Simulation summary

magnesium indium selenide (R-3m, rhombohedral) | rVV10 | volume: 28 Å³ per atom
magnesium gallium selenide (Fd-3m, cubic) | AM05 | shear modulus (Hill average): 20.80 GPa | Young's modulus (Hill average): 56.03 GPa | elastic constant C11: 71.64 GPa | elastic constant C12: 55.76 GPa | elastic constant C44: 38.72 GPa
Mg-Hf-Zr-Cu compound Mg2HfZrCu4 (P4/mmm, tetragonal) | SCAN+rVV10 | density of states within about 0.2 eV of the Fermi level: 0.431 states/eV per atom
Ta-Au-Pt-Ni compound TaAuPtNi (I-4m2, tetragonal) | r2SCAN | resistivity from phonons at 300 K (in the basal plane): 43.25 μΩ cm | resistivity from phonons at 300 K (along c): 98.61 μΩ cm | electron-phonon coupling constant λ: 0.540 | electrons' mean free path at 300 K: 4.005 nm
lithium magnesium tin selenide Li2MgSnSe4 (P2/m, monoclinic) | HISS | calculated band gap: 0.9 eV; vs measured: Li2MgSnSe4 (orthorhombic): band gap = 2.62 eV
Ba2HfS2Se2 (I4/mmm) | PBEsol | shear modulus (Hill average): 30.49 GPa | Young's modulus (Hill average): 78.09 GPa | elastic constant C11: 132.1 GPa | elastic constant C12: 30.50 GPa | elastic constant C13: 26.33 GPa
tin silicide SnSi2 (I41/amd, tetragonal), -2.25% isotropic strain within the (001) plane | r2SCAN (remark: without LO-TO splitting) | highest zone-center phonon: 461 cm⁻¹
scandium gallium silicide Sc4Ga7Si (Cm, monoclinic) | PBEsol | formation energy: -0.5 eV per atom
tungsten gallium carbide W2GaC (P63/mmc, hexagonal), 1.5 GPa | HSE12 | lowest optical phonon at the zone centre (negative if imaginary): 62.13 cm⁻¹
VBiO5 (C2/c) | r2SCAN (remark: doubtful) | hole mass (harmonic mean over directions): 3.337 m_e
indium gallium telluride InGaTe5 (I-4, tetragonal) | r2SCAN | formation energy: -0.3 eV per atom
W4CuGa (I422) | HSE06 (remark: without LO-TO splitting) | highest zone-center phonon: 317 cm⁻¹
GePb2Te3 (P-3m1), at 2 GPa | LDA | calculated smallest direct gap: 0.430 eV
Mn-Ir-Rh-Sn compound MnIrRhSn (Pmmm, orthorhombic) | PBEsol (remark: not the ground state) | magnetic moment: 1.1 μB per atom
CaC2-type yttrium dicarbide, +2% isotropic strain within the (001) plane | PET-OMat-S (machine-learned potential) (remark: without LO-TO splitting) | highest zone-center phonon: 1644 cm⁻¹
Ir-Al compound IrAl3 (Pm-3n, cubic) | rVV10 | density of states within about 0.2 eV of the Fermi level: 0.201 states/eV per atom
Fe-Cu-Zn compound FeCu2Zn4 (I4/mmm, tetragonal) | r2SCAN | lowest optical phonon at the zone centre (negative if imaginary): 73.26 cm⁻¹
Y2N (R-3m) | r2SCAN | volume: 21 Å³ per atom
Ca-Ni-Sn compound CaNiSn (P4/nmm, tetragonal) | PBEsol+SOC | density of states within about 0.2 eV of the Fermi level: 0.734 states/eV per atom
As4HgIn4S (R3m, rhombohedral) | TASK | hole mass (harmonic mean over directions): 0.096 m_e
Al2As3Ga4P3 (P-4m2, tetragonal) | r2SCAN | calculated band gap: 1.6 eV
Lu-Cu-Ga compound LuCuGa (P63/mmc, hexagonal) | PET-OMAD-S (machine-learned potential) | lowest optical phonon at the zone centre (negative if imaginary): -51.48 cm⁻¹
lead fluoride (P42/mnm, tetragonal) | PBEsol | lowest optical phonon at the zone centre (negative if imaginary): 33.01 cm⁻¹
BaIS (Immm, orthorhombic) | PBEsol | bulk modulus: 20 GPa